Calculated properties

Formula & Symmetry & Case & Method & Remark & Result \\
\hline
HfZr2TiO8 & I-42m & neutral Hf interstitial, 24-atom cell & HSEsol & - & theoretical width of the largest electronic gap close to EF 3.229 eV; theoretical energy of the lowest unoccupied state relative to the highest occupied state 0.472 eV \\
ZnGe2SiTe2 & R3m, rhombohedral & V_Ge^0 center (next to 3 Ge and 1 Zn), simulation box of 24 atoms & PBE+D3(BJ) & - & DOS within ~0.4 eV of EF 0.343 states/eV per atom \\
LiO4I & I41/a & sheet, 4 layers & HSE06@PBE & - & theoretical smallest valence-to-conduction band gap at the same k-point 3.753 eV \\
WSSe & R3m, rhombohedral & atomically thin sheet, 1 layer thick & DFT-LDA & doubtful & conduction band minimum below the vacuum level 4.25 eV \\
CoNiSi4(101) surface & P4/mmm, tetragonal & t_film = 9.3 Å & PW91 & doubtful: it includes the strain energy of another functional's geometry & surface energy 1.23 J/m^2 \\
Sn4S6TeSe & R3m, rhombohedral & - & DFT (PBE) & doubtful: the gap is so narrow that the bands may be inverted & electron effective mass 0.40 m₀ \\
Zn2Sc3GaO8 & R-3m, rhombohedral & - & r2SCAN+D3(BJ) & - & orientationally averaged effective hole mass (harmonic average) 1.261 m₀; Voigt–Reuss–Hill shear modulus 78.10 GPa; Hill Young's modulus EH 203.8 GPa; largest normal-mode wavenumber at the simulation cell's Brillouin-zone center 660.8 cm^-1; ZnGa2O4–ZnSc2O4 mixing energy (Fd-3m endmembers as reference) 25.14 meV per atom; Poisson's ratio (Hill) 0.305 \\
IrPtO4 & Cmmm, orthorhombic & - & DFT (PBE) & - & DOS within ~0.4 eV of EF 0.563 states/eV per atom; DOS spin polarization near EF -2.74 %; largest local magnetic moment (spin contribution) 0.093 μB \\
Na4Ag2SbAs & Amm2, orthorhombic & - & DFT-LDA & - & theoretical E_gap 0.54 eV \\
SnGe5Si2 & P3m1, trigonal & V_Ge^0 center (site 4 of 5), relative to the pure elements, supercell of 32 atoms & SevenNet-l3i5 (machine-learned potential) & - & formation enthalpy 1.37 eV \\
NiCdZnSn & P3m1 & (11-20) surface, 4.2 Å film & DFT (PBE) & - & work function φ 4.13 eV \\
Sn3Ge2Si(11-20) surface & P3m1, trigonal & 4.3-Å-thick slab passivated with hydrogen & DFT (PBEsol) & - & theoretical smallest valence-to-conduction band gap at the same k-point 1.832 eV \\